Calculated properties

Hf-O-N glass (N/(N+O) = 0.46)
functional: r²SCAN+rVV10
remark: a learned potential made the glass; this method failed its lab check; its conductivities tend to be low
Allen–Feldman thermal conductivity κAF at T = 600 K: 0.912 W m⁻¹ K⁻¹

Si-Ca-O-N glass (cation ratio Si:Ca = 91:9, N/(N+O) = 0.12)
functional: r²SCAN+rVV10
remark: a learned potential made the glass; the cells have voids; this method failed its lab check; its conductivities tend to be low
κAF at 300 K: 0.914 W m⁻¹ K⁻¹
300 K thermal diffusivity: 0.512 mm²/s

glassy Fe–Ta–B (82 at.% Fe, 6 at.% Ta and 12 at.% B)
functional: r2SCAN
remark: a learned potential made the glass
specific mass: 8.35 g cm⁻³

Hf-Zr-Al-Si-O-N glass (cation ratio Hf:Zr:Al:Si = 68:17:10:5, N/(N+O) = 0.2)
functional: r²SCAN+rVV10
remark: a learned potential made the glass
harmonic vibrational heat capacity per unit mass at 500 K: 0.362 kJ/(kg K)
harmonic vibrational heat capacity per unit mass at 600 K: 0.375 kJ/(kg K)

Al0.48Si0.24B0.19Zr0.09Ox glass
functional: r²SCAN+rVV10
remark: a learned potential made the glass
amorphous limit of thermal conductivity (Cahill–Pohl) at 300 K: 1.2 W m⁻¹ K⁻¹
Cahill minimum lattice thermal conductivity κ_min at high temperature: 1.4 W m⁻¹ K⁻¹
longitudinal speed of sound: 6.39 km/s
transverse sound speed cT: 3.63 km/s

Al0.74Hf0.16Lu0.1Ox glass
functional: r²SCAN+rVV10
remark: a learned potential made the glass
amorphous limit of thermal conductivity (Cahill–Pohl) at 300 K: 1.2 W m⁻¹ K⁻¹
Cahill minimum lattice thermal conductivity κ_min at high temperature: 1.4 W m⁻¹ K⁻¹
longitudinal speed of sound: 6.11 km/s
transverse sound speed cT: 3.26 km/s

Si0.659N0.341:H glass (12 at.% H, ρ = 2.165 g/cm³)
functional: r²SCAN+rVV10
remark: a learned potential made the glass
harmonic vibrational heat capacity per unit mass at 100 K: 0.252 kJ/(kg K)
harmonic vibrational heat capacity per unit mass at 150 K: 0.421 kJ/(kg K)
harmonic vibrational heat capacity per unit mass at 200 K: 0.562 kJ/(kg K)
harmonic vibrational heat capacity per unit mass at 250 K: 0.675 kJ/(kg K)
harmonic vibrational heat capacity per unit mass at 300 K: 0.765 kJ/(kg K)
harmonic vibrational heat capacity per unit mass at 400 K: 0.891 kJ/(kg K)

yttrium-oxygen glass (40 at.% Y and 60 at.% O), W substitutional on Y (W_Y), mean over sites
functional: HSE06
remark: this method failed its lab check; a learned potential made the glass
defect U_eff, charge state +2: 0.60 eV
defect U_eff, charge state +1: 0.35 eV
defect U_eff, charge state 0: 0.59 eV

amorphous Si68B17La15 oxide
functional: r²SCAN+rVV10
remark: a learned potential made the glass; this method failed its lab check; its conductivities tend to be low
Allen–Feldman thermal conductivity κAF at T = 600 K: 0.825 W m⁻¹ K⁻¹

Zr-Y-O-N glass (cation ratio Zr:Y = 88:12, N/(N+O) = 0.23)
functional: r²SCAN+rVV10
remark: a learned potential made the glass
harmonic vibrational heat capacity per unit mass at 100 K: 0.172 kJ/(kg K)
harmonic vibrational heat capacity per unit mass at 150 K: 0.271 kJ/(kg K)
harmonic vibrational heat capacity per unit mass at 200 K: 0.347 kJ/(kg K)
harmonic vibrational heat capacity per unit mass at 250 K: 0.402 kJ/(kg K)
harmonic vibrational heat capacity per unit mass at 300 K: 0.442 kJ/(kg K)
harmonic vibrational heat capacity per unit mass at 400 K: 0.492 kJ/(kg K)

amorphous Si78Zr22 oxide
functional: r²SCAN+rVV10
remark: a learned potential made the glass
specific mass: 2.85 g cm⁻³

Hf0.51Ta0.49Ox glass
functional: r²SCAN+rVV10
remark: a learned potential made the glass
mean Z*_Hf: 5.17 e
mean Z*_O: -2.46 e
mean Z*_Ta: 5.87 e